formula  space group  system  functional  remark  result
La2Cu2Te3Se  P21  -  r2SCAN+rVV10  -  shear modulus 27 GPa; tensile modulus 70 GPa
Ga₂₆TlSbAs₂₆  #216  -  PBEsol  -  shear modulus 41 GPa; tensile modulus 103 GPa
TlHf2AsSe2  P-3m1  (0001) surface  r2SCAN+rVV10  -  specific surface energy 0.3 J m⁻²
YNdN₂  #33  neutral V_N  r2SCAN  4f moments left out  net moment change per monovacancy (ΔM_vac) 0.00 Bohr magnetons
MgAs₂O₆  #162  (101̄2) slab  PBEsol  -  specific surface energy 0.9 J m⁻²
Na10H(CH3)(CN2)4  P-1  -  HSE06  -  calculated smallest valence-to-conduction band separation at the same k-point 4.85 eV
Al₂Ni₈Si  #139  -  r2SCAN  -  net spin moment 0.0 μB/atom
TaAlCa₂O₆  #148  -  HSE06  -  calculated smallest valence-to-conduction band separation at the same k-point 5.89 eV; calculated band gap in the presence of spin-orbit coupling 5.70 eV